{"compound": "Zr2BiLiO6", "space_group": "R3", "method": "SevenNet-0 (machine-learned potential)", "elastic constant C44 [GPa]": 38.91, "Poisson's ratio (Hill average)": 0.286, "longitudinal speed of sound in a polycrystal [km/s]": 4.913, "transverse speed of sound in a polycrystal [km/s]": 2.691, "elastic Debye temperature [K]": 373.7}
{"compound": "AlBNP", "space_group": "P-6m2", "system": "+0.75% biaxial strain in the (0001) plane", "method": "PBE+D3(BJ)", "energy relative to the unstrained cell [meV/atom]": 2.830, "mean in-plane stress, positive in tension [GPa]": 4.332}
{"compound": "macedonite (TiPbO3)", "system": "+2% biaxial strain in the (110) plane", "method": "PBEsol", "calculated smallest direct gap [eV]": 2.285}
{"compound": "ordered Hg0.5Zn0.5Te", "space_group": "R-3m", "method": "r2SCAN", "formation energy [eV per atom]": -0.13}